First-principles data

With ωB97M-V//ωB97X-D3(BJ), we obtain for dissociative electron attachment to gas-phase Cl2O yielding Cl⁻ and ClO (remark: not checked against measurements) a thermochemical threshold energy at 0 K of -2.13 eV.

With PBE0-D3(BJ)//ωB97X-D3(BJ), we obtain for the gas-phase DI channel e⁻ + TaF5(NH3) → 2e⁻ + TaF4(NH3)⁺ + F (remark: not checked against measurements) a thermochemical threshold energy at 0 K of 12.59 eV.

With B2GP-PLYP-D3(BJ)//ωB97X-D3(BJ), we obtain for the gas-phase dissociative ionization e⁻ + OsS3 → OsS2⁺ + S + 2 e⁻ (remark: not checked against measurements; spin-contaminated) a thermochemical threshold energy at 0 K of 13.74 eV.

Calculations on the gas-phase DEA reaction SeOBr2 + e⁻ → SeOBr⁻ + Br with r2SCAN-D4//ωB97X-D3(BJ) (remark: not checked against measurements; a ground state's spin is unsure) yield a thermochemical threshold energy at 0 K of -0.38 eV.